Crystal, Symmetry, System, Theory, Vacuum work function [eV]
Ti4N5 (titanium nitride), I4/m, (001) surface, r²SCAN, 3.9
Hf2PdN (hafnium palladium nitride), P4/nmm, (001) surface, r²SCAN, 4.9
Mg2Cu3Be intermetallic, P4332, (310) surface, r²SCAN, 4.0
V3Re4Al, I4/mmm, (114) surface, r²SCAN, 4.9
Sc2Hf5Nb3C10 (scandium hafnium niobium carbide), C2/m, (301) surface, r²SCAN, 4.0
Y2Ir3Al9 intermetallic, Cmcm, (110) surface, r²SCAN, 4.4
MoReSi4 (molybdenum rhenium silicide), P4/mmm, (101) surface, r²SCAN, 4.8
ScNiAl2 intermetallic, Cmcm, "(170) surface, non-spin-polarized", r²SCAN, 3.6
Lu2NiSi6 (lutetium nickel silicide), C2/m, "(001) surface, non-spin-polarized", r²SCAN, 5.0
NiGaSi (nickel gallium silicide), F-43m, "(110) surface, non-spin-polarized", r²SCAN, 4.8
SrCe2O4 (strontium cerium oxide), Cmcm, (001) surface, r²SCAN, 2.7
CaAu3Ga4 intermetallic, P4/mmm, (112) surface, r2SCAN+rVV10, 4.3